Computed values

Crystal	Symmetry	Method	Result
monoclinic Sr₂Ag(AsO₄)₂	C2/m	HSE06 hybrid DFT	maximum absolute local magnetic moment on Ag (atomic-sphere integration) 0.52 μB
Cs3RbZn2F9	P-3m1	HSE06 hybrid DFT	maximum absolute local magnetic moment on Zn (atomic-sphere integration) 0.12 μB; maximum absolute local magnetic moment on F (atomic-sphere integration) 0.10 μB
monoclinic CaNiP₄O₁₂	C2/c	HSE06 hybrid DFT	maximum absolute local magnetic moment on Ni (atomic-sphere integration) 1.76 μB
orthorhombic CuMgO₂	Cmme	HSE06 hybrid DFT	maximum absolute local magnetic moment on Cu (atomic-sphere integration) 0.71 μB; maximum absolute local magnetic moment on O (atomic-sphere integration) 0.12 μB
tetragonal Cs₂CuHgBr₆	I4/mmm	HSE06 hybrid DFT	maximum absolute local magnetic moment on Cu (atomic-sphere integration) 0.52 μB
K2PaMoO6	I4/mmm	HSE06 hybrid DFT	maximum absolute local magnetic moment on Mo (atomic-sphere integration) 0.48 μB
triclinic Cr₄Si₄O₁₃	P-1	HSE06 hybrid DFT	maximum absolute local magnetic moment on Cr (atomic-sphere integration) 3.13 μB
alluaudite-like NaCo₃(HAsO₄)₂(AsO₄)	-	HSE06 hybrid DFT	maximum absolute local magnetic moment on Co (atomic-sphere integration) 2.67 μB
triclinic Sr₃LaBi₄Cu₂O₁₂	P1	HSE06 hybrid DFT	maximum absolute local magnetic moment on Cu (atomic-sphere integration) 0.66 μB
monoclinic Ba₂MnO₃	C2/c	HSE06 hybrid DFT	maximum absolute local magnetic moment on Mn (atomic-sphere integration) 3.87 μB
monoclinic V₂AtCl₅	Pm	HSE06 hybrid DFT	maximum absolute local magnetic moment on V (atomic-sphere integration) 1.73 μB
orthorhombic Ra₂AgF₈	Immm	HSE06 hybrid DFT	maximum absolute local magnetic moment on F (atomic-sphere integration) 0.48 μB